compound & case & method & remark & minimum energy thermochemically required for the reaction at 0 K [eV] \\
\hline
gas-phase dissociative ionization e⁻ + AlMe2Br → AlMe2⁺ + Br + 2 e⁻ & - & B2GP-PLYP-D3(BJ)//ωB97X-D3(BJ) & not checked against measurements & 10.64 \\
gas-phase dissociative electron attachment e⁻ + LaMe2 → LaMe⁻ + CH3 & - & ωB97M-V//ωB97X-D3(BJ) & not checked against measurements & 1.98 \\
Cl⁺ fragment ion production via e⁻ + LaHCl₂ → LaHCl + Cl⁺ + 2e⁻ in the gas phase & - & CCSD(T)//ωB97X-D3(BJ) & not checked against measurements & 18.20 \\
gas-phase dissociative ionization e⁻ + SnMe2I2 → SnMeI2⁺ + CH3 + 2 e⁻ & - & PBE0-D3(BJ)//ωB97X-D3(BJ) & not checked against measurements & 9.94 \\
gas-phase dissociative electron attachment e⁻ + MoCl3(OEt) → MoCl2(OEt) + Cl⁻ & - & ωB97M-V//ωB97X-D3(BJ) & not checked against measurements & -0.27 \\
gas-phase dissociative ionization e⁻ + Hf(MeCp)Me(OMe) → HfMe(OMe)⁺ + MeCp + 2 e⁻ & - & PBE0-D3(BJ)//ωB97X-D3(BJ) & not checked against measurements & 10.45 \\
the gas-phase dissociative electron attachment e⁻ + HCN → CH⁻ + N & parent molecule: hydrogen cyanide & ωB97M-V//ωB97X-D3(BJ) & not checked against measurements & 8.41 \\
O⁺ fragment ion production via e⁻ + OsO₄ → OsO₃ + O⁺ + 2e⁻ in the gas phase & - & ωB97M-V//ωB97X-D3(BJ) & not checked against measurements & 17.85 \\
gas-phase ion-pair formation e⁻ + Te(SiMe3)F → Te(SiMe3)⁺ + F⁻ + e⁻ & - & B2GP-PLYP-D3(BJ)//ωB97X-D3(BJ) & not checked against measurements & 7.89 \\
gas-phase dissociative ionization e⁻ + LaMeCl2 → LaMeCl⁺ + Cl + 2 e⁻ & - & PBE0-D3(BJ)//ωB97X-D3(BJ) & not checked against measurements & 10.82 \\
gas-phase dissociative electron attachment e⁻ + AlCl3(NHMe2) → AlCl3⁻ + HNMe2 & - & ωB97M-V//ωB97X-D3(BJ) & not checked against measurements & 0.62 \\
the gas-phase ion-pair formation e⁻ + Ru(C2H4)(CO)3 → Ru(C2H4)(CO)2⁻ + CO⁺ + e⁻ & - & PBE0-D3(BJ)//ωB97X-D3(BJ) & not checked against measurements & 14.11 \\